Calculated properties

Within DFT (r2SCAN), RbK2LiGe3Si (Pnma) is found to have a volume of 30.1 Å³/atom. The (104) surface of SrMn2SiAs (I4mm) was studied in DFT (r2SCAN), where its surface energy σ equals 0.87 J/m^2.